Within PBEsol, Fe2TeSeS2 in Pm, #6 (superlattice with a 1 + 1 repeat) is found to have a mass per unit volume of 6.773 g/cm3, an avg. NN distance rNN of 2.287 angstrom, a lattice constant a of 4.699 angstrom, a unit cell dimension b of 3.531 angstrom, a c-axis lattice parameter of 5.653 angstrom and a conventional unit-cell parameter β of 91.83 degrees. wurtzite aluminium arsenide in P63mc, #186 was studied in PBEsol, where its mass per unit volume equals 3.692 g/cm3, its lattice constant a equals 4.008 angstrom, its c-axis lattice parameter equals 6.588 angstrom and its mean nearest-neighbour (NN) distance of aluminum for a coordination number of 4 equals 2.460 angstrom. Measurements on AlAs (zincblende, F-43m) find a density of 3.76 g/cm³ (calculated from lattice parameter). A-type yttrium sesquioxide was studied in PBEsol, where its mass per unit volume equals 5.660 g/cm3, its avg. NN distance rNN equals 2.257 angstrom, its lattice constant a equals 3.637 angstrom, its c-axis lattice parameter equals 5.783 angstrom and its mean nearest-neighbour (NN) distance of yttrium for a coordination number of 7 equals 2.356 angstrom. Measurements on Y2O3 (cubic, Ia-3) find a density of 5.03 g/cm³ (theoretical density). Within PBEsol, ZrTi in P-3m1, #164 (superlattice with a 4 + 4 repeat) is found to have a mass per unit volume of 5.927 g/cm3, an avg. NN distance rNN of 2.915 angstrom, a lattice constant a of 3.035 angstrom, a c-axis lattice parameter of 19.54 angstrom, a mean nearest-neighbour (NN) distance of zirconium for a coordination number of 12 of 3.093 angstrom and a mean nearest-neighbour (NN) distance of titanium for a coordination number of 12 of 2.950 angstrom.